First-principles data

Within HSE06 ΔSCF on r2SCAN+rVV10 geometries, an N atom (in a molecule with no bond to the surface; bonded to N and C) of intact adsorbed benzotriazole on amorphous SiO2 with 4.1 Si-CH3 per nm² (coverage 0.69 per nm²) (remark: not checked against measurements; one small patch, and a learned potential made the glass) is found to have a core-level N 1s binding-energy shift (relative to N bonded to N and C in gaseous benzotriazole) of -1.27 eV.